Computed values

| Compound | Space group | Functional | Result |
|---|---|---|---|
| Ni5Pt | #38 | r2SCAN | Ni 3d orbital occupancy per atom 8.8; centre of gravity of the occupied Ni 3d states with respect to the Fermi energy -2.20 eV; Pt 5d orbital occupancy per atom 9.0; centre of gravity of the occupied Pt 5d states with respect to the Fermi energy -4.20 eV |
| MgZn2Rh3O8 | #166 | r2SCAN | Zn 3d orbital occupancy per atom 9.9; centre of gravity of the occupied Zn 3d states with respect to the Fermi energy -5.77 eV; Rh 4d orbital occupancy per atom 7.2; centre of gravity of the occupied Rh 4d states with respect to the Fermi energy -2.62 eV; O 2p orbital occupancy per atom 5.1; centre of gravity of the occupied O 2p states with respect to the Fermi energy -4.43 eV |
| BiCdO3 | #146 | r2SCAN | Bi 6s orbital occupancy per atom 1.4; mean energy of the filled bismuth 6s states measured from the valence band edge -8.96 eV; Bi 6p orbital occupancy per atom 1.2; mean energy of the filled bismuth 6p states measured from the valence band edge -4.16 eV; Cd 4d orbital occupancy per atom 9.9; mean energy of the filled cadmium 4d states measured from the valence band edge -7.03 eV |
| BaSrPd2In2 | #164 | r2SCAN | In 5p orbital occupancy per atom 2.3; centre of gravity of the occupied In 5p states with respect to the Fermi energy -1.87 eV |
| Fe2Co13 | #2 | r2SCAN | Fe 3d orbital occupancy per atom 6.7; centre of gravity of the occupied Fe 3d states with respect to the Fermi energy -3.02 eV; Co 3d orbital occupancy per atom 7.8; centre of gravity of the occupied Co 3d states with respect to the Fermi energy -2.88 eV |
| BiAuTe | #156 | r²SCAN+rVV10 | Te 5s orbital occupancy per atom 1.9; centre of gravity of the occupied Te 5s states with respect to the Fermi energy -11.62 eV; Te 5p orbital occupancy per atom 4.4; centre of gravity of the occupied Te 5p states with respect to the Fermi energy -3.29 eV |
| Ba2Bi3 | P4/mbm | r²SCAN+rVV10 | Ba 5p orbital occupancy per atom 6.0; centre of gravity of the occupied Ba 5p states with respect to the Fermi energy -14.19 eV; Bi 6s orbital occupancy per atom 1.9; centre of gravity of the occupied Bi 6s states with respect to the Fermi energy -10.71 eV; Bi 6p orbital occupancy per atom 3.9; centre of gravity of the occupied Bi 6p states with respect to the Fermi energy -2.29 eV |
| TlEuS2 | R-3m | r²SCAN+rVV10 | S 3p orbital occupancy per atom 4.6; centre of gravity of the occupied S 3p states with respect to the Fermi energy -1.89 eV |
| La6Ge2VS14 | P3 | r2SCAN | La 5d orbital occupancy per atom 1.7; La 4f orbital occupancy per atom 0.2; mean energy of the filled lanthanum 4f states measured from the valence band edge -2.39 eV; Ge 4s orbital occupancy per atom 1.1; mean energy of the filled germanium 4s states measured from the valence band edge -10.93 eV; Ge 4p orbital occupancy per atom 2.1 |
| Sc4Se3S2 | #12 | r2SCAN | Sc 3d orbital occupancy per atom 1.8; Se 4p orbital occupancy per atom 4.8; centre of gravity of the occupied Se 4p states with respect to the Fermi energy -4.69 eV; S 3p orbital occupancy per atom 4.8; centre of gravity of the occupied S 3p states with respect to the Fermi energy -4.39 eV |
| Cs2Li3GaS4 | #72 | r2SCAN | Cs 5p orbital occupancy per atom 6.0; mean energy of the filled cesium 5p states measured from the valence band edge -7.62 eV; Ga 4s orbital occupancy per atom 0.9; mean energy of the filled gallium 4s states measured from the valence band edge -6.77 eV; Ga 4p orbital occupancy per atom 1.8; S 3p orbital occupancy per atom 5.1 |
| AgIrVO6 | P-31c | r2SCAN | O 2p orbital occupancy per atom 4.8; centre of gravity of the occupied O 2p states with respect to the Fermi energy -4.08 eV |
| Ba4Hg3In | #139 | r2SCAN | In 5p orbital occupancy per atom 3.2; centre of gravity of the occupied In 5p states with respect to the Fermi energy -0.83 eV |
| LiAl(NH2)4 | #14 | r²SCAN+rVV10 | Al 3p orbital occupancy per atom 0.9; mean energy of the filled aluminum 3p states measured from the valence band edge -3.04 eV; N 2p orbital occupancy per atom 4.5; mean energy of the filled nitrogen 2p states measured from the valence band edge -3.02 eV; H 1s orbital occupancy per atom 0.4; mean energy of the filled hydrogen 1s states measured from the valence band edge -5.47 eV |
| CsB5O8 | #14 | r2SCAN | Cs 5p orbital occupancy per atom 6.0; mean energy of the filled cesium 5p states measured from the valence band edge -5.03 eV; B 2p orbital occupancy per atom 1.1; mean energy of the filled boron 2p states measured from the valence band edge -4.73 eV; O 2p orbital occupancy per atom 4.9; mean energy of the filled oxygen 2p states measured from the valence band edge -2.81 eV |
| Co2PtTe4 | Fd-3m | r2SCAN | Co 3d orbital occupancy per atom 8.0; centre of gravity of the occupied Co 3d states with respect to the Fermi energy -1.64 eV; Pt 5d orbital occupancy per atom 9.1; centre of gravity of the occupied Pt 5d states with respect to the Fermi energy -3.20 eV; Te 5s orbital occupancy per atom 1.8; centre of gravity of the occupied Te 5s states with respect to the Fermi energy -11.90 eV |